{"compound": "Ba:ZrO2 in the antipolar Pbca phase, 3.12 cation% Ba, with compensating V_O on 1.56% of O sites", "system": "ε_xx = ε_yy = -3% referred to the polar phase's (001) plane, this phase's own lowest-energy orientation, one SQS realization, Zr31BaO63", "method": "HSE06 on r2SCAN+rVV10 geometries", "remark": "not checked against measurements", "calculated band-gap energy (counting any defect levels) [eV]": 5.34}
{"compound": "wurtzite Al0.75Sc0.25N with Hf on 6.25% of the cation sites and compensating vacancies on 2.08% of the cation sites", "system": "(0001) film at 0% biaxial strain, one quasi-random Al32Sc12Hf3N48 cell", "method": "DFT-LDA", "remark": "the same calculation in HSE06 missed its lab check", "calculated band-gap energy (counting any defect levels) [eV]": 2.46}
{"compound": "TiO2 (rutile phase, 8-f.u. supercell, 7 Ti replaced with Sn)", "system": "one quasi-random cell, stress-free, space group Immm", "method": "HSE06 on r2SCAN+rVV10 geometries", "remark": "not checked against measurements", "calculated band-gap energy [eV]": 3.46}
{"compound": "(In, Nb)-codoped t-HfO2 (P42/nmc) with dopants on 3.12% and 3.12% of cation sites, respectively", "system": "no applied stress, one SQS realization with cell contents Hf30InNbO64", "method": "HSE", "remark": "not checked against measurements; the tetragonal cell is distorted, and is tetragonal only on average", "calculated band-gap energy (counting any defect levels) [eV]": 5.06}
{"compound": "r-TiO2 (rutile phase)", "system": "coherently strained (101) film, biaxial ε_∥ = -3%, P21/c symmetry", "method": "r2SCAN+rVV10", "remark": "not checked against measurements", "calculated band-gap energy [eV]": 2.22}
{"compound": "polar orthorhombic (Pca21) ZrO2 with Y on 6.25% of the cation sites and Nb on 6.25% of the cation sites", "system": "(001) film at -2% biaxial strain, one quasi-random Zr28Y2Nb2O64 cell, uniform polarization reversal through the tetragonal structure", "method": "HSE06 on r2SCAN+rVV10 geometries", "calculated band-gap energy (at the transition state) [eV]": 4.80}
{"compound": "Si-doped wurtzite Al0.75Sc0.25N with Si on 6.25% of cation sites and charge-compensating vacancies on 2.08% of cation sites", "system": "(0001) layer biaxially strained by 0%, one Al32Sc12Si3N48 quasirandom cell, no configurational averaging", "method": "GGA-PBEsol", "remark": "the same calculation in HSE06 missed its lab check", "calculated band-gap energy (counting any defect levels) [eV]": 2.72}
{"compound": "polar orthorhombic (Pca21) ZrO2 with Al on 6.25% of the cation sites and compensating vacancies on 1.56% of the O sites", "system": "(111) film at +1% biaxial strain, one quasi-random Zr30Al2O63 cell, uniform polarization reversal with oxygen crossing the cation planes, through Pbcm", "method": "HSE06 on r2SCAN+rVV10 geometries", "calculated band-gap energy (at the transition state) [eV]": 4.90}